AlGa [Amm2], Cd substituting for Al (next to 8 Al and 2 Ga), 1 in 15 | r²SCAN | density of states within about 0.4 eV of the Fermi energy 0.350 states/eV per atom
rhombohedral CaCu₄P₂ [R3̄m], Si_P center, 1/8 substitution | HSE06 | density of states within about 0.4 eV of the Fermi energy 0.139 states/eV per atom
monoclinic Ge₂Mo₂Ru₃Si₃ [P2/m], Va_Si⁰ center (next to 2 Ge, 4 Mo, 4 Ru and 4 Si), calculated in a cell of 30 atoms | r²SCAN | density of states within about 0.4 eV of the Fermi energy 0.574 states/eV per atom
LaIrAl6 [P4/mmm] | optB88-vdW | density of states within about 0.4 eV of the Fermi energy 0.329 states/eV per atom